DFT results

According to HISS, Al on Zn's site near the interface of amorphous Al2O3 on amorphous InGaZn4O7 (0.0 Å into the amorphous Al2O3 from interface 2, at a site bonded to 3 O) (remark: one site in one model; shallow levels aren't counted) has a stable charge state across the a-InGaZn4O7 band gap of 1 e.